wurtzite Al0.83Sc0.17N with In on 4.17% of the cation sites, stress-free, one quasi-random Al38Sc8In2N48 cell
functional: DFT (r2SCAN)
remark: the same calculation in r2SCAN+rVV10 missed its lab check
optical permittivity perpendicular to c: 4.68
optical permittivity along c: 4.88

wurtzite GaN with 2.08% Li and 4.17% Hf on the cation sublattice, zero external stress, random alloy modelled by one Ga45Hf2LiN48 SQS
functional: DFT (r2SCAN)
remark: the same calculation in r2SCAN+rVV10 missed its lab check
optical permittivity perpendicular to c: 5.46
optical permittivity along c: 5.64

wurtzite-structure GaN with 4.17% of its cation sites occupied by B, (0001) film, +2% epitaxial strain, one Ga46B2N48 SQS supercell
functional: DFT-PBEsol
remark: the same calculation in r2SCAN+rVV10 missed its lab check
optical permittivity perpendicular to c: 6.05
optical permittivity along c: 6.07

wurtzite-structure GaN with 8.33% of its cation sites occupied by La, (0001) film, -1% epitaxial strain, one Ga44La4N48 SQS supercell
functional: r²SCAN+rVV10
remark: this method missed its lab check
optical permittivity perpendicular to c: 5.76
optical permittivity along c: 5.97

wurtzite AlN with B on 8.33% of the cation sites, with the dopants confined to every second basal plane, stress-free, Al44B4N48 cell
functional: DFT (r2SCAN)
remark: the same calculation in r2SCAN+rVV10 missed its lab check
optical permittivity perpendicular to c: 4.26
optical permittivity along c: 4.43

wurtzite AlN with 16.7% Ca and 16.7% Ti on the cation sublattice, (0001) film, +1% epitaxial strain, one Al32Ca8Ti8N48 SQS supercell
functional: DFT-PBEsol
remark: the same calculation in r2SCAN+rVV10 missed its lab check
optical permittivity perpendicular to c: 5.68
optical permittivity along c: 5.94

wurtzite-structure Al0.83Sc0.17N with 2.08% of its cation sites occupied by La, zero external stress, random alloy modelled by one Al39Sc8LaN48 SQS
functional: hybrid DFT (HSE06)
remark: the same calculation in r2SCAN+rVV10 missed its lab check
optical permittivity perpendicular to c: 4.56
optical permittivity along c: 4.72

cation-deficient wurtzite Al0.75Sc0.25N with 2.08% of cation sites vacant to compensate O on 6.25% of anion sites, (0001) film, +3% epitaxial strain, one Al35Sc12N45O3 SQS supercell
functional: r²SCAN+rVV10
remark: this method missed its lab check
optical permittivity perpendicular to c: 4.73
optical permittivity along c: 4.91

Si-substituted wurtzite Al0.75Sc0.25N (cation-site fraction 6.25%) with compensating cation vacancies (cation-site fraction 2.08%), (0001) film, +1% epitaxial strain, one Al32Sc12Si3N48 SQS supercell
functional: DFT-PBEsol
remark: the same calculation in r2SCAN+rVV10 missed its lab check
optical permittivity perpendicular to c: 5.24
optical permittivity along c: 5.52

wurtzite-structure ZnO with 8.33% of its cation sites occupied by Ca, zero external stress, random alloy modelled by one Zn44Ca4O48 SQS
functional: DFT (LDA)
remark: the same calculation in r2SCAN+rVV10 missed its lab check
optical permittivity perpendicular to c: 4.72
optical permittivity along c: 4.80

wurtzite-structure AlN with 16.7% of its cation sites occupied by Yb, zero external stress, random alloy modelled by one Al40Yb8N48 SQS
functional: r²SCAN+rVV10
remark: this method missed its lab check
optical permittivity perpendicular to c: 4.63
optical permittivity along c: 4.80

wurtzite-structure GaN with 41.7% of its cation sites occupied by Sc, (0001) film, -3% epitaxial strain, one Ga28Sc20N48 SQS supercell
functional: DFT (LDA)
remark: the same calculation in r2SCAN+rVV10 missed its lab check
optical permittivity perpendicular to c: 6.21
optical permittivity along c: 6.41

wurtzite-structure Al0.75Sc0.25N with 16.7% of its cation sites occupied by In, zero external stress, random alloy modelled by one Al28Sc12In8N48 SQS
functional: r²SCAN+rVV10
remark: this method missed its lab check
optical permittivity perpendicular to c: 5.14
optical permittivity along c: 5.38

wurtzite-type Al0.75Sc0.25N substituted with beryllium on 6.25% of the cation sites and compensating nitrogen vacancies on 2.08% of the nitrogen sites, zero external stress, random alloy modelled by one Al33Sc12Be3N47 SQS
functional: DFT-PBEsol
remark: the same calculation in r2SCAN+rVV10 missed its lab check
optical permittivity perpendicular to c: 5.22
optical permittivity along c: 5.54

wurtzite AlN with Y on 25% of the cation sites, with the dopants filling adjacent basal planes in turn, stress-free, Al36Y12N48 cell
functional: DFT (LDA)
remark: the same calculation in r2SCAN+rVV10 missed its lab check; the cell is held, and may deform if free
optical permittivity perpendicular to c: 5.93
optical permittivity along c: 5.40

wurtzite AlN with 4.17% Mg and 4.17% Ge on the cation sublattice, zero external stress, random alloy modelled by one Al44Mg2Ge2N48 SQS
functional: hybrid DFT (HSE06)
remark: the same calculation in r2SCAN+rVV10 missed its lab check
optical permittivity perpendicular to c: 4.17
optical permittivity along c: 4.35

wurtzite-structure AlN with 16.7% of its cation sites occupied by Y, (0001) film, +3% epitaxial strain, one Al40Y8N48 SQS supercell
functional: DFT (r2SCAN)
remark: the same calculation in r2SCAN+rVV10 missed its lab check
optical permittivity perpendicular to c: 4.76
optical permittivity along c: 4.87

wurtzite AlN with 12.5% Zn and 4.17% Mo on the cation sublattice, zero external stress, random alloy modelled by one Al40Zn6Mo2N48 SQS
functional: hybrid DFT (HSE06)
remark: the same calculation in r2SCAN+rVV10 missed its lab check
optical permittivity perpendicular to c: 4.64
optical permittivity along c: 4.96

Si-substituted wurtzite AlN (cation-site fraction 6.25%) with compensating cation vacancies (cation-site fraction 2.08%), (0001) film, -2% epitaxial strain, one Al44Si3N48 SQS supercell
functional: DFT (LDA)
remark: the same calculation in r2SCAN+rVV10 missed its lab check
optical permittivity perpendicular to c: 4.43
optical permittivity along c: 4.69

wurtzite AlN with Mg on 8.33% of the cation sites and Hf on 8.33% of the cation sites, (0001) film at -2% biaxial strain, one quasi-random Al40Mg4Hf4N48 cell
functional: DFT-PBEsol
remark: the same calculation in r2SCAN+rVV10 missed its lab check
optical permittivity perpendicular to c: 4.86
optical permittivity along c: 5.18

wurtzite GaN with Dy on 4.17% of the cation sites, stress-free, one quasi-random Ga46Dy2N48 cell
functional: DFT (r2SCAN)
remark: the same calculation in r2SCAN+rVV10 missed its lab check
optical permittivity perpendicular to c: 5.49
optical permittivity along c: 5.64

wurtzite AlN with 12.5% B and 12.5% Y on the cation sublattice, zero external stress, random alloy modelled by one Al36B6Y6N48 SQS
functional: r²SCAN+rVV10
remark: this method missed its lab check
optical permittivity perpendicular to c: 4.73
optical permittivity along c: 4.83

wurtzite AlN with carbon and oxygen impurities occupying 4.17% and 4.17% of the anion sublattice, respectively, supercell of Al48C2N44O2, σ_ij = 0 for all components
functional: DFT (LDA)
remark: the same calculation in r2SCAN+rVV10 missed its lab check
optical permittivity perpendicular to c: 4.51
optical permittivity along c: 4.75

wurtzite AlN with 4.17% Mg on the cation sublattice and 4.17% O on the anion sublattice, zero external stress, random alloy modelled by one Al46Mg2N46O2 SQS
functional: DFT (r2SCAN)
remark: the same calculation in r2SCAN+rVV10 missed its lab check
optical permittivity perpendicular to c: 4.13
optical permittivity along c: 4.31